Calculated properties

When a P atom (bonded to 3 H, and to Zr of the surface) of intact adsorbed PH3 on clean monoclinic ZrO2(-111) slab (coverage 0.75 per nm²) is calculated with r²SCAN ΔSCF on r²SCAN+rVV10 geometries (remark: not checked against measurements), the phosphorus 2p3/2 core-electron binding energy shift (ΔCEBE) from P bonded to 3 H in gaseous PH3 is -0.53 eV, the P 2p3/2 binding-energy shift excluding final-state relaxation, relative to P coordinated to 3 H in gaseous PH3 is 1.04 eV and the P 2p3/2 final-state shift (screening part only) vs. P bonded to 3 H in PH3(g) is -1.57 eV.